| formula | symmetry | method | remark | energy of mixing from HfTaS2Se2 and HfVS2Se2 in the P2/m structure [meV/atom] |
|---|---|---|---|---|
| Hf2TaVS4Se4 | C2/m | HSE06+D3(BJ) | doubtful: the cell and its end members may not have kept one structure | -60.00 |